Simulation summary

[PBEsol] KNCO (R3m): lattice constant a = 4.142 Å, c-axis lattice parameter = 15.93 Å, calculated density = 1.707 g/cm3, average distance from each atom to its closest neighbor = 1.599 Å